DFT results

1. substitutional antimony impurity at the a-Ti0.50(Si,Ge)0.50-on-Si0.5Ge0.5 contact (sample 21, atomic plane 4, Si site 1, first shell of 1 Ge and 3 Si): PET-MAD (a learned potential, unrelaxed) segregation energy with respect to a bulk site -0.0563 eV
2. Se_Si at the a-Ti0.50Si0.50/Si contact (plane 2, site 1, 4 Si neighbours, sample 20): r²SCAN (our DFT code, unrelaxed) segregation energy with respect to a bulk site -0.733 eV, change in n-type Schottky barrier height -0.600 eV
3. As for Si in plane 2 (site 1, with 1 Ge and 3 Si as neighbours) at a contact of amorphous Ti0.62(Si,Ge)0.38 on Si0.5Ge0.5, sample 3: r²SCAN (VASP, relaxed) segregation energy with respect to a bulk site -0.883 eV, change in n-type Schottky barrier height -0.196 eV, dopant-induced volume change ΔV 2.25 Å3
4. P_Si at the a-Ti0.33Si0.67/Si contact (plane 4, site 1, 4 Si neighbours, sample 1): r²SCAN (VASP, unrelaxed) segregation energy with respect to a bulk site -0.449 eV, change in n-type Schottky barrier height -0.796 eV
5. P_Si at the a-Pt0.50Si0.50/Si contact (plane 2, site 4, 4 Si neighbours, sample 2): r²SCAN (VASP, relaxed) segregation energy with respect to a bulk site -0.916 eV, change in n-type Schottky barrier height -0.413 eV, dopant-induced volume change ΔV 0.183 Å3
6. In-for-Si substitution in layer 2 of a-Mo0.33Si0.67/Si interface sample 1 (site 4, NN: 1 Mo + 2 Si): PET-MAD (a learned potential, unrelaxed) segregation energy with respect to a bulk site -0.213 eV
7. As_Si at the a-Ti0.50Si0.50/Si contact (plane 3, site 1, 4 Si neighbours, sample 14): PET-MAD (a learned potential, unrelaxed) segregation energy with respect to a bulk site 0.195 eV
8. B for Si in plane 4 (site 4, with 4 Si as neighbours) at a contact of amorphous Ti0.50Si0.50 on Si, sample 1: r²SCAN (our DFT code, on VASP's structure) segregation energy with respect to a bulk site -0.585 eV, change in n-type Schottky barrier height 0.520 eV
9. S-for-Ge substitution in layer 1 of a-Ti0.50Ge0.50/Ge interface sample 3 (site 3, NN: 1 Ti + 3 Ge): r²SCAN (VASP, relaxed) segregation energy with respect to a bulk site -1.85 eV, change in n-type Schottky barrier height -0.433 eV, dopant-induced volume change ΔV 0.187 Å3
10. sample 4 of the In-doped amorphous Ti0.50(Si,Ge)0.50 contact on Si0.5Ge0.5 (dopant replacing Si at film site 8, next to 6 Ti and 2 Si): PET-MAD (a learned potential, unrelaxed) segregation energy with respect to a bulk site 0.883 eV
11. amorphous Ti0.50(Si,Ge)0.50 contact to Si0.5Ge0.5 with Ge replaced by S in the film (site 1 of wide sample 3, neighbors: 5 Ti, 1 Ge): PET-MAD (a learned potential, unrelaxed) segregation energy with respect to a bulk site -2.73 eV
12. Ga for Si in plane 3 (site 1, with 4 Si as neighbours) at a contact of amorphous Ti0.50Si0.50 on Si, sample 11: r²SCAN (VASP, relaxed, k points: 4) segregation energy with respect to a bulk site -0.649 eV, change in n-type Schottky barrier height 0.192 eV, dopant-induced volume change ΔV 0.226 Å3
13. substitutional B on Si site 2 (2 Ti, 2 Ge and 2 Si neighbors) in plane 1 of the amorphous Ti0.33(Si,Ge)0.67/Si0.5Ge0.5 interface (sample 4): r²SCAN (VASP, relaxed) segregation energy with respect to a bulk site -0.24 eV, change in n-type Schottky barrier height 0.130 eV, dopant-induced volume change ΔV -8.47 Å3
14. In for Si in plane 2 (site 1, with 4 Si as neighbours) at a contact of amorphous Ti0.50Si0.50 on Si, sample 4: r²SCAN (VASP, relaxed, spin orbit: False) segregation energy with respect to a bulk site -0.816 eV, change in n-type Schottky barrier height 0.281 eV, dopant-induced volume change ΔV 3.93 Å3
15. Se-on-Ge defect in atomic layer 3 (site 7, next to 2 Ge and 2 Si atoms) of the Si0.5Ge0.5/amorphous Ti0.50(Si,Ge)0.50 junction, wide sample 7: r²SCAN (VASP, relaxed) segregation energy with respect to a bulk site -1.34 eV, change in n-type Schottky barrier height -0.350 eV, dopant-induced volume change ΔV 11.2 Å3
16. Sb-for-Si substitution in layer 2 of a-Ti0.50Si0.50/Si interface sample 14 (site 2, NN: 2 Ti + 3 Si): r²SCAN (VASP, relaxed, spin orbit: False) segregation energy with respect to a bulk site -0.643 eV, change in n-type Schottky barrier height -0.0365 eV, dopant-induced volume change ΔV 20.9 Å3